Calculated properties

| crystal | space group | case | functional | remark | result | measured |
|---|---|---|---|---|---|---|
| Fe3Co8NiPd | Cm | - | r²SCAN | - | mean density of states in a window of roughly ±0.4 eV centred on E<sub>F</sub> 0.750 states/eV per atom; spin polarization near the Fermi level -65.96 %; maximum atom-resolved spin moment 2.946 μB | - |
| SrMgCu<sub>2</sub>Ga<sub>2</sub> | P-3m1 | (11-20) face, 4.3 Å thick film | r²SCAN | - | theoretical E<sub>gap</sub> 0.00 eV | - |
| Cd<sub>2</sub>Zn<sub>3</sub>Te<sub>5</sub> | Cm | neutral H<sub>i</sub>, 30-atom supercell | HSE | - | theoretical widest DOS gap near the Fermi level E<sub>F</sub> 1.184 eV; theoretical HOMO-LUMO energy gap ΔE<sub>HL</sub> 1.184 eV; net spin magnetic moment per cell 1 μB | Cd0.4Zn0.6Te (alloy, zinc blende, F-43m): optical gap = 1.7 eV (film, direct; thermally evaporated, annealed at 400 C in Ar, UV-VIS-NIR spectroscopy) |
| 2H-YCuO2 | P63/mmc | - | DFT-LDA | doubtful: it includes the strain energy of another functional's geometry | ΔE<sub>f</sub> -2.60 eV per atom | - |
| BaCa<sub>4</sub>Te<sub>5</sub> | C2/m | (100) face, 13.1 Å thick film | PET-OMat-S (machine-learned potential) | - | surface energy σ 0.58 J/m2 | - |
| Sn<sub>3</sub>Ge<sub>4</sub> | P-1 | neutral Sn<sub>i</sub>, 28-atom host supercell, Ge-rich regime | PET-OMat-S (machine-learned potential) | - | ΔE<sub>f</sub> 2.04 eV | - |
| Co3Si2Ge2 | Cm | - | SevenNet-0 (machine-learned potential) | - | bulk modulus B 138 GPa | - |
| CsCd<sub>2</sub>BO<sub>3</sub>Cl<sub>2</sub> | R32 | - | r2SCANh | - | volume per atom 27.0 Å³ per atom | - |
| SrBi<sub>2</sub>O<sub>6</sub> | P-31m | Nb<sub>Bi</sub>, 25% Nb-doped | GGA-PBEsol | - | strong optical absorption onset E<sub>onset</sub> at 10 μm⁻¹ 2.438 eV; spectral reflectance at 589 nm 20.05 %; n at 589 nm 2.618; extinction coefficient k at 589 nm 0.093; n at 193 nm 2.060; extinction coefficient k at 193 nm 0.868 | - |
| Ca2MgAg3Al4 | C222 | Zn substituting for Al (site 1 of 3), 1 in 12 | GGA-PBEsol | - | mean density of states in a window of roughly ±0.4 eV centred on E<sub>F</sub> 0.494 states/eV per atom | - |
| Cs<sub>2</sub>PtH<sub>4</sub> | P4<sub>2</sub>/mnm | - | HSE | - | theoretical widest DOS gap near the Fermi level E<sub>F</sub> 4.386 eV; theoretical HOMO-LUMO energy gap ΔE<sub>HL</sub> 4.386 eV | - |
| Ru2CoNi | R-3m | - | r²SCAN | doubtful | magnetic moment 0.35 μB per atom | - |
| KLiHgF<sub>6</sub> | P312 | - | GGA-PBEsol | without LO-TO splitting | highest Γ-point phonon frequency 452 cm⁻¹ | - |
| V<sub>3</sub>PN | Cmcm | (110) face, 5.9 Å thick film | r²SCAN | - | work function Φ 3.90 eV | - |
| Hf<sub>2</sub>TiS<sub>5</sub>Se | - | neutral V<sub>S</sub> (site 3 of 5) in a sheet, 27-atom supercell | HSE | - | theoretical HOMO-LUMO energy gap ΔE<sub>HL</sub> 0.677 eV; net spin magnetic moment per cell 2 μB; maximum atom-resolved spin moment 0.749 μB | - |
| InAl<sub>4</sub>P<sub>4</sub>As | R3m | neutral V<sub>In</sub>, 40-atom supercell | GGA-PBEsol | doubtful: the moment doesn't fit the electron count, so bands are partly filled on this k-mesh | net spin magnetic moment per cell 1.119 μB; maximum atom-resolved spin moment 0.353 μB | - |
| Ti4CuSi4 | C2/m | - | GGA-PBEsol | - | volume per atom 14.3 Å³ per atom | - |
| CsRbAg2HfSe4 | P2 | neutral Ag vacancy (site 1 of 2), 36-atom cell, from the pure elements | mBEEF | doubtful: it includes the strain energy of another functional's geometry | ΔE<sub>f</sub> 1.29 eV | - |
| Sc3ZrO | Cm | - | HSEsol | - | mean density of states in a window of roughly ±0.4 eV centred on E<sub>F</sub> 0.774 states/eV per atom | - |
| TiTa<sub>3</sub>O<sub>6</sub> | R-3 | P<sub>O</sub> (4-fold site), 1 out of 24 | r²SCAN | - | substitution energy 5.52 eV | - |
| Nb<sub>3</sub>B<sub>2</sub> | P4/mbm | Ga<sub>Nb</sub> (12-fold site), 1 out of 18 | HSE | - | mean density of states in a window of roughly ±0.4 eV centred on E<sub>F</sub> 0.264 states/eV per atom | - |
| Cd<sub>3</sub>TeSe<sub>2</sub> | C2 | - | BEEF-vdW | doubtful: it includes the strain energy of another functional's geometry | ΔE<sub>mix</sub> vs. P3121 CdTe and P3121 CdSe 11.27 meV/atom | - |
| FeGe<sub>5</sub>N<sub>6</sub>O<sub>3</sub> | P1 | intermediate pair | PBE0 | doubtful: it includes the strain energy of another functional's geometry | pair interaction energy E<sub>int</sub> (negative values indicate attraction) -0.170 eV | - |
| GaAl<sub>2</sub>As<sub>2</sub>Sb | Imm2 | - | HSE | - | volume per atom 24.9 Å³ per atom | - |
| Sc<sub>3</sub>VRu<sub>4</sub> | P4/mmm | - | GGA-PBEsol | - | bulk modulus B 180 GPa | - |
| CaPtGa | P-6m2 | (11-20) face, 8.6 Å thick film | HISS | - | mean density of states in a window of roughly ±0.2 eV centred on E<sub>F</sub> 0.484 states/eV per atom | - |
| Tl2ZnF4 | I4/mmm | (100) surface, 6.2 Å film | r²SCAN | - | conduction band minimum below the vacuum level 2.81 eV | - |
| NbRh<sub>2</sub>Al<sub>3</sub> | P4/mmm | (110) face, 10.4 Å thick film | r2SCAN+SOC | - | work function Φ 4.57 eV | - |
| ThNiSi | I4<sub>1</sub>md | (110) face, 10.0 Å thick film | r2SCAN+rVV10 | - | mean density of states in a window of roughly ±0.2 eV centred on E<sub>F</sub> 0.873 states/eV per atom | - |
| TiTaSi | P31m | - | HSE | doubtful: the average over energy may be far from the value at the Fermi level itself, and can even change the other way | mean density of states in a window of roughly ±0.4 eV centred on E<sub>F</sub> 0.556 states/eV per atom | - |
| Ti<sub>5</sub>AlPb<sub>2</sub> | I4/mcm | (101) face, 11.6 Å thick film | HSE | - | work function Φ 3.83 eV | - |
| Heusler TiPd2Sn | Fm-3m | - | GGA-PBEsol | - | ΔE<sub>f</sub> -0.64 eV per atom | - |